Computed values

When La4AsPTe2 (space group Pmm2, #25) ((001) in-plane biaxial strain of -1%) is calculated with r2SCAN+SOC, the D(E) averaged from about 0.2 eV below to about 0.2 eV above EF is 0.347 states/eV per atom.
We ran GGA-PBEsol on Ca3Mg (space group Cmcm) and found that its D(E) averaged from about 0.2 eV below to about 0.2 eV above EF is 1.296 states/eV per atom.
We ran optB88-vdW on WC-type tantalum nitride ([1-100]–[11-20] shear strain: +6.75%) and found that its D(E) averaged from about 0.2 eV below to about 0.2 eV above EF is 0.036 states/eV per atom.
When VB4 (space group Immm) (on the lattice of MnB4) is calculated with TM, the D(E) averaged from about 0.2 eV below to about 0.2 eV above EF is 0.293 states/eV per atom.
We ran rVV10 on Zr2IrNi3Si4 (space group P-4m2) (+1% biaxial strain in the (001) plane, other dimensions held) and found that its D(E) averaged from about 0.2 eV below to about 0.2 eV above EF is 0.414 states/eV per atom.
When Nb7Si (space group I4/mmm, #139) is calculated with LDA, the D(E) averaged from about 0.2 eV below to about 0.2 eV above EF is 1.010 states/eV per atom.
We ran optB86b-vdW on PuCo2 (space group Fd-3m) and found that its D(E) averaged from about 0.2 eV below to about 0.2 eV above EF is 3.298 states/eV per atom and its max. atomic spin moment ms is 0.000 μB.
When TaPt2S4Te2 (space group C2/m, #12) ((001) in-plane biaxial strain of +1.5%) is calculated with r²SCAN, the D(E) averaged from about 0.2 eV below to about 0.2 eV above EF is 0.543 states/eV per atom, the strain energy per atom is 4.171 meV per atom and the average in-plane normal stress (+ tensile, − compressive) is 1.967 GPa.
When Ge2SnTe4 (space group C2/m, #12) is calculated with LDA, the D(E) averaged from about 0.2 eV below to about 0.2 eV above EF is 0.423 states/eV per atom.
When tantalum monosulfide (space group P63/mmc, #194) is calculated with vdW-DF2, the D(E) averaged from about 0.2 eV below to about 0.2 eV above EF is 0.701 states/eV per atom, the average Fermi velocity is 5.466 10⁵ m/s, the G_VRH is 70.51 GPa, the E_VRH is 183.7 GPa, the second-order elastic constant C11 is 214.0 GPa and the second-order elastic constant C12 is 119.2 GPa.
When ZrCoZn5 (space group P4/mmm, #123) ((001) in-plane biaxial strain of -0.8%) is calculated with SCAN+rVV10, the D(E) averaged from about 0.2 eV below to about 0.2 eV above EF is 0.641 states/eV per atom.
When Y2Sc2O (space group P4/mmm, #123) (under 8 GPa) is calculated with GGA-PBEsol, the D(E) averaged from about 0.2 eV below to about 0.2 eV above EF is 0.961 states/eV per atom.
We ran N12 on VIrSe4 (space group C2/m, #12) and found that its D(E) averaged from about 0.2 eV below to about 0.2 eV above EF is 0.929 states/eV per atom, its spin polarization near the Fermi level is 35.91 % and its max. atomic spin moment ms is 0.947 μB.
When niobium carbide (space group P-6m2, #187) (+1.6% strain along the [0001] axis, no transverse cell relaxation) is calculated with GGA-PBEsol, the D(E) averaged from about 0.2 eV below to about 0.2 eV above EF is 0.820 states/eV per atom, the average Fermi velocity is 3.680 10⁵ m/s, the strain energy per atom is 6.263 meV per atom and the uniaxial stress (+ tensile, − compressive) is 11.00 GPa.
When Sr2RuAlO6 (space group Fm-3m, #225) ((001) in-plane biaxial strain of +2%) is calculated with PBEsol+SOC (remark: not the ground state), the D(E) averaged from about 0.2 eV below to about 0.2 eV above EF is 0.288 states/eV per atom, the max. atomic spin moment ms is 1.599 μB and the largest magnitude of the atomic orbital moment μL is 0.038 μB.
When Ca2NdRuO6 (space group Fm-3m, #225) is calculated with GGA-PBEsol (remark: doubtful), the D(E) averaged from about 0.2 eV below to about 0.2 eV above EF is 0.717 states/eV per atom, the spin polarization near the Fermi level is 60.07 % and the max. atomic spin moment ms is 2.190 μB.
When HfTa2S2Se4 (space group P3m1) (+4.5% biaxial strain in the (0001) plane, other dimensions held) is calculated with HSE06+D3(BJ), the D(E) averaged from about 0.2 eV below to about 0.2 eV above EF is 0.405 states/eV per atom.
When InGaNSb (space group Pmmm) is calculated with vdW-DF3-opt2, the D(E) averaged from about 0.2 eV below to about 0.2 eV above EF is 0.571 states/eV per atom and the average Fermi velocity is 6.309 10⁵ m/s.
When Fe2PtAl3 (space group P4/mmm, #123) ([100] axis strained uniaxially by +1%) is calculated with GGA-PBEsol, the D(E) averaged from about 0.2 eV below to about 0.2 eV above EF is 0.721 states/eV per atom, the spin polarization near the Fermi level is -43.28 %, the max. atomic spin moment ms is 0.291 μB, the strain energy per atom is 0.384 meV per atom and the uniaxial stress (+ tensile, − compressive) is 1.036 GPa.
When BaSrNi2Zn2Ge4 (space group C222, #21) (under 12 GPa) is calculated with HSE, the D(E) averaged from about 0.2 eV below to about 0.2 eV above EF is 0.342 states/eV per atom.
We ran WC on NbAg3 (space group Pm-3m, #221) and found that its D(E) averaged from about 0.2 eV below to about 0.2 eV above EF is 2.161 states/eV per atom and its average Fermi velocity is 1.849 10⁵ m/s.
We ran r²SCAN on YSc2As3 (space group I4/mmm, #139) (with the lattice vectors of YSc2Sb3) and found that its D(E) averaged from about 0.2 eV below to about 0.2 eV above EF is 0.069 states/eV per atom.
We ran GGA-PBEsol on CeFeSi (space group P4/nmm) (+2.25% biaxial strain in the (001) plane, other dimensions held) (remark: doubtful: the k-mesh, or the interpolation on it, may be too coarse) and found that its D(E) averaged from about 0.2 eV below to about 0.2 eV above EF is 1.788 states/eV per atom.
We ran PBEsol+SOC on Fe3GaAl2 (space group P4/mmm, #123) (remark: doubtful) and found that its D(E) averaged from about 0.2 eV below to about 0.2 eV above EF is 1.073 states/eV per atom.